Computed values

## amorphous SiO2 with a surface fluorine density of 4.1 nm⁻², surface O atom (bonded to 2 Si, and to Mo of the adsorbate; 2.0 Å below the adsorbate-free surface's top heavy atom) beside reacted Mo(NMe2)4 (inserted into a surface Si-O bond), surface coverage 0.69 nm⁻²
r²SCAN+rVV10 results
remark: one small patch, and a learned potential made the glass; the surface is metastable, as it has a lower form; other products may be lower
O-Si bond length (min): 1.66 angstrom
maximum O–Si bond length: 1.67 angstrom
oxygen–molybdenum bond distance to the adsorbate: 2.57 angstrom